formula, space group, system, theory, remark, surface energy [J/m2]
WPd2, Immm, "(100) facet, thickness t = 4.1 Å", LDA, doubtful: it includes the strain energy of another functional's geometry, 3.0